DFT results

## MnTi2SbO8 in Cmmm, orthorhombic
r²SCAN+U results
bulk modulus divided by modulus of rigidity: 2.23
speed of longitudinal sound waves: 7.97 km s⁻¹
shear sound velocity: 4.23 km s⁻¹
mean sound velocity v_m: 4.72 km s⁻¹
Debye characteristic temperature: 635 K
amorphous limit of the lattice thermal conductivity: 1.9 W/m·K

## ZnIn2CrO6 in P1, triclinic
hybrid DFT (HSE06) results
theoretical electronic band gap: 2.3 eV

## HgUI6 in P-1, triclinic
r²SCAN+rVV10 results
magnitude of the U spin magnetic moment with spin-orbit coupling: 1.95 μB
total spin moment (SOC included): 1.93 μB per formula unit

## Pa2Am4O11 in C2, monoclinic
DFT (r2SCAN) results
magnetization: 1.15 T

## Ca8AuAs5 in I-4, tetragonal
r²SCAN+rVV10 shifted to the HSE06 gap results
theoretical absorption onset relative to the band gap: 0.21 eV
threshold energy for direct absorption of 10 per micrometer: 1.73 eV
direct absorption coefficient at 589 nm: 20 per μm
maximum theoretical PV efficiency for a 0.5-micrometer-thick absorber (direct absorption only): 24.9 %

## SrSO3 in P21/m
hybrid DFT (HSE06) results
theoretical electronic band gap: 6.0 eV

## YbCuGa3 in C2/m, monoclinic
DFT (r2SCAN) results
V_zz(Cu): -0.84 ×10²¹ V/m²
η_Q(Cu): 0.01
absolute value of eQV_zz/h at the copper nucleus: 4.45 MHz
highest Cu NQR frequency: 2.23 MHz

## Cs2Ca3Br8 in C2/m
r²SCAN+rVV10 results
E_form: -2.2 eV/atom

## CoV2Se4 in C2/m, monoclinic
DFT (r2SCAN) results
V_zz(Co): 5.50 ×10²¹ V/m²
η_Q(Co): 0.50
absolute value of eQV_zz/h at the cobalt nucleus: 55.9 MHz
highest Co NQR frequency: 11.7 MHz
V_zz(V): 2.84 ×10²¹ V/m²
η_Q(V): 0.44

## RbPbSb in Pnma
r²SCAN+rVV10 results
Pb–Sb nearest-neighbor distance: 3.07 angstrom
Rb–Sb nearest-neighbor distance: 3.73 angstrom

## Ra2Eu(BO3)2 in C2/m, monoclinic
DFT (r2SCAN) results
V_zz(Ra): 29.5 ×10²¹ V/m²
η_Q(Ra): 0.13
V_zz(Eu): -10.3 ×10²¹ V/m²
η_Q(Eu): 0.38
absolute value of eQV_zz/h at the europium nucleus: 225 MHz
highest Eu NQR frequency: 65.8 MHz

## Cs2NbNiS4 in Fddd, orthorhombic
r²SCAN+rVV10 results
occupied S 3p band centre relative to the VBM: -3.04 eV

## CaLaInSn in F-43m, cubic
DFT (r2SCAN) results
theoretical electronic band gap: 0.0 eV

## Y2V2Co15 in R-3m, rhombohedral
DFT (r2SCAN) results
shear modulus: 70.8 GPa
Young modulus: 186 GPa
Poisson's ratio: 0.31
ρ: 7.98 g/cm³
bulk modulus −V(∂P/∂V): 164 GPa
universal elastic anisotropy index: 0.11

## Y2Pd2Pt4B in I4/mmm, tetragonal
DFT (r2SCAN) results
Re(ε) at 633 nm: 8.4
Im(ε) at 633 nm: 24

## Rb2Pb2AsP in P3m1, trigonal
r²SCAN+rVV10 shifted to the HSE06 gap results
ordinary refractive index at 589 nm: 4.24
refractive index along the c axis at 589 nm: 2.97